First-principles data

1. ScRhPtSn [I4̄m2]: DFT (r2SCAN) lattice constant a 4.208 Å, lattice constant c 7.616 Å
2. β-cristobalite SiO₂ [I4̄2d], Re at the Si position, 1 out of 16: hybrid DFT (HSE06) lattice constant a 5.108 Å, lattice constant c 7.190 Å, mean distance from the doped site to its 4 nearest neighbours 1.869 Å, change in volume per atom 1.712 %
3. SrAgZn₂In [Imm2]: DFT (r2SCAN) lattice constant a 4.429 Å, lattice constant b 4.441 Å, lattice constant c 11.53 Å, density 6.459 g/cm³, mean distance to the nearest neighbour 2.791 Å, shortest distance between two atoms 2.601 Å
4. Zr₂TaRh [P4/mmm]: DFT (r2SCAN) lattice constant a 3.296 Å, lattice constant c 6.976 Å, density 10.22 g/cm³, mean distance to the nearest neighbour 2.880 Å, shortest distance between two atoms 2.848 Å
5. Ca₅Mg₄Y [P4/mmm]: DFT (r2SCAN) lattice constant a 3.910 Å, lattice constant c 21.40 Å
6. rutile GeO2 [P42/mnm], Ir substituting for Ge, 1 in 16: DFT (r2SCAN) lattice constant a 4.417 Å, lattice constant c 2.893 Å, mean distance from the doped site to its 6 nearest neighbours 1.968 Å, change in volume per atom 1.071 %
7. AgBiF4 [I41md]: DFT (PBEsol) lattice constant a 7.670 Å, lattice constant c 7.404 Å, density 5.991 g/cm³, mean distance to the nearest neighbour 2.240 Å, shortest distance between two atoms 2.168 Å
8. PdSn [Pnma]: DFT (r2SCAN) lattice constant a 6.144 Å, lattice constant b 3.907 Å, lattice constant c 6.482 Å, density 9.609 g/cm³, mean distance to the nearest neighbour 2.664 Å, shortest distance between two atoms 2.664 Å; vs experiment: a = 6.13 Å (oP8, on the paper's own axes)
9. Hf4ZrS10 [P-3m1], V substituting for Hf (site 1 of 2), 1 in 12: r2SCAN+D3(BJ) lattice constant a 3.619 Å, lattice constant c 29.25 Å, mean distance from the doped site to its 6 nearest neighbours 2.432 Å, change in volume per atom -1.346 %
10. Al₅As₃Sb₂ [Cm]: DFT (r2SCAN) lattice constant a 13.76 Å, lattice constant b 4.156 Å, lattice constant c 10.19 Å
11. TiCu₂Sb [P4/mmm], Ge at the Sb position, 1 out of 8: DFT (r2SCAN) lattice constant a 3.879 Å, lattice constant c 4.014 Å, mean distance from the doped site to its 12 nearest neighbours 2.717 Å, change in volume per atom -1.363 %
12. AgNi₄Sn [F4̄3m]: DFT (r2SCAN) lattice constant a 6.803 Å, density 9.733 g/cm³, mean distance to the nearest neighbour 2.542 Å, mean distance from Ni to its 6 nearest neighbours 2.405 Å